DFT results

regular Si atom (as a self-trapping site) near the interface of amorphous HfO2 on amorphous SiO2, site in the amorphous SiO2 film, 2.9 Å off interface 1, CN = 4 (O) by TASK (remark: one site in one model; shallow levels aren't counted) → stable charge across the gap of amorphous HfO2 0.00 e